Calculated properties

* GaPrSe2 (Pm, #6): PBEsol+U net magnetic moment μ 0.50 μ_B/atom
* MnPt5 (Cmmm, #65), -2% biaxial strain in the (010) plane: PBEsol net magnetic moment μ 0.75 μ_B/atom